Simulation summary

Q: What does DFT (PBEsol) give for a two-dimensional (2D) nanosheet of BiS₃Sb (+0.8% biaxial strain in its plane)?
A: The average nearest-neighbour interatomic distance is 2.551 Å, the thickness between the outermost atoms is 6.575 Å, the shortest S–neighbor distance in the first coordination shell is 2.476 Å and the longest S bond length in the first coordination shell is 2.647 Å.